Simulation summary

Compound & Space group & Case & Method & Average volume per atom [Å³/atom] \\
\hline
NiCu$_{2}$Sn$_{4}$ & C2/m & [001] axis strained uniaxially by +2% & r2SCAN+rVV10 & 19 \\
PdP2 & C2/c & -1.6% uniaxial strain along [001] & r²SCAN & 17 \\